Computed values

[DD-PBE0] Cl_O in a-InGaZnO4, at EF = E_CBM, against ½Cl2 and ½O2 (remark: a learned potential made the glass; not checked against measurements): standard deviation over sites of the formation energy (charge +1) = 0.61 eV